Computed values

* HfAl2O5 (amorphous), reaction Al-O + H2 → Al-H + H-O of one molecule with one Al-O bond, at one 1.82 Å bond picked as typical, with the attacked Al bonded to 5 O, and the leaving O to 3 Al at angles of 98° and 132° to the bond, with the molecule beside it, before it reacts: r2SCAN+rVV10 (remark: a learned potential made the glass; other bonds change too) Bader charge of the attacked Al 2.50 e, Bader charge of the leaving O -1.65 e, Bader charge of the molecule's attacking H 0.08 e, Bader charge of the transferred H -0.14 e